Calculated properties

- In4SbTe3 in I4/mmm, (100) surface, 12.3 Å film: r2SCAN meta-GGA surface energy per unit area 0.2 J/m2
- CaNiO3 in R-3c, (11-20) surface plane, 8.0 Å thick film: HSE06 hybrid DFT (remark: doubtful: it includes the strain energy of another functional's geometry) surface energy per unit area 1.0 J/m2
- Pt2PTe3 in P-3m1: HSE06 hybrid DFT DOS within ~0.4 eV of EF 0.247 states/eV per atom
- Ru3PtNi2 in Pmma: HSE06 hybrid DFT (remark: doubtful: it includes the strain energy of another functional's geometry) formation energy per atom 0.3 eV atom⁻¹
- Ga2Al2AsSb3 in Pm, Te substituting for As (next to 1 Al and 3 Ga), 1 in 4: PET-OMat-S+D3(BJ) (machine-learned potential) ΔE_sub 0.2 eV
- CaCu2Al in P63/mmc, neutral Cu-on-Al antisite, 32-atom cell, from the pure elements: r²SCAN+D4 (remark: doubtful) defect formation energy 0.9 eV
- FePd4Pt4 in C2/m: DFT (PBEsol) DOS within ~0.4 eV of EF 1.206 states/eV per atom, spin polarisation of the electronic states near the Fermi level -4.69 %, maximum atom-resolved spin moment 3.277 Bohr magnetons
- Th2NBiS in I-4m2: HSE06 hybrid DFT calculated energy band gap 0.3 eV
- In5Al2Sb7 in Imm2, As_Sb defect (site 3 of 4), 1 of 14 replaced: r²SCAN-L (remark: doubtful: it includes the strain energy of another functional's geometry) ΔE_sub -0.2 eV
- Zr5RhZn4 in P4/mmm, (110) surface plane, 9.4 Å thick film: DFT-LDA DOS within ~0.2 eV of EF 1.005 states/eV per atom
- Rb2LiCrBr6 in P-3m1, (10-10) surface, 18.9 Å film: DFT-LDA (remark: doubtful: it includes the strain energy of another functional's geometry) surface energy per unit area 0.2 J/m2
- Pd5Zn4Al in P4/mmm: HSE06 hybrid DFT (remark: doubtful: it includes the strain energy of another functional's geometry) formation energy per atom -0.8 eV atom⁻¹
- U2PN2 in P-3m1, (11-20) surface plane, 3.7 Å thick film: LDA+SOC (remark: doubtful: the cells may be in different spin or electronic states, so their differences needn't come from the stated change) net spin moment 0.4 Bohr magnetons per atom
- KLaGeS4 in P21, neutral V_S defect (site 4 of 4), 28 atoms per supercell, pure elements as reference: HSE06 hybrid DFT (remark: doubtful: it includes the strain energy of another functional's geometry) defect formation energy 2.0 eV
- CoPtNi3Al3 in Amm2: SOGGA DOS within ~0.4 eV of EF 0.692 states/eV per atom
- Cd2HgSe2Te in P3m1: r²SCAN+D3(BJ) volume per atom 31 A^3/atom